| Compound | Case | Theory | r(Nb–N) of the scissile bond [Å] | Mayer bond order of the Nb–N bond broken in the reaction | r(H–N) of the scissile bond [Å] | Mayer bond order of the H–N bond broken in the reaction | Distance between the Nb and N atoms that become bonded in the reaction [Å] | Nb-N Mayer bond order (bond formed by the reaction) |
|---|---|---|---|---|---|---|---|---|
| encounter complex of the gas-phase protolysis Nb(N(CH3)2)5 + N2H4 → Nb(N(CH3)2)4(NH2NH) + HN(CH3)2 | total electron spin 0 | ωB97X-D3(BJ) | 2.07 | 0.81 | 1.01 | 0.97 | 2.48 | 0.42 |